Calculated properties

Compound & Space group & Method & Remark & top zone-centre optical mode [cm^-1] \\
\hline
rhombohedral RuCoNi$_{2}$ & R-3m & PET-OMat-S (machine-learned potential) & without LO-TO splitting & 266 \\
Nb5Cr4Al & P4/mmm & SevenNet-0 (machine-learned potential) & without LO-TO splitting & 299 \\